First-principles data

With r²SCAN+rVV10, we obtain for a top Li atom (originally bonded to 5 F) carrying 1 OiPr (the surface has 1 F fewer) on (100) surface of LiF (1.18 nm² cell) a Bader charge of the Li atom of 0.91 e, a total Bader charge on the ligands of -0.89 e, a displacement of the Li atom toward the vacuum of 0.00 Å, a shortest Li–surface bond length of 1.94 Å and a number of unbroken bonds between the Li atom and the surface of 4.

With r²SCAN, we obtain for the Li_Mg defect in orthorhombic ordered Mg0.5Zn0.5O (Pmc2_1) (an ordered alloy) a lithium Bader net charge at a total defect charge of -1 of 0.89 e.